Computed values

| Compound | Case | Theory | Remark | Result |
|---|---|---|---|---|
| an O vacancy near the interface of Al2O3 on GaN(0001) | 3.8 Å into the amorphous Al2O3 from interface 2, the N face, (000-1), of GaN against Al2O3, at a site bonded to 4 Al | TASK | one site in one model; one charge is only metastable; the glass itself may hold the carrier; not converged with the cell's size; a lower structure may be missing; the same calculation in HSE06 missed its lab check | transition level above valence band of GaN (+2/+1) 3.52 eV; transition level above valence band of GaN (+2/0) 3.17 eV |
| V_O near the SiO2/GaN interface on the polar faces of GaN | 1.8 Å into the amorphous SiO2 from interface 2, the N face, (000-1), of GaN against SiO2, at a site bonded to 1 Ga + 1 Si | TASK | one site in one model; the defect moves or rebonds away from this site; not converged with the cell's size; the same calculation in HSE06 missed its lab check | transition level above valence band of GaN (+2/0) 1.66 eV |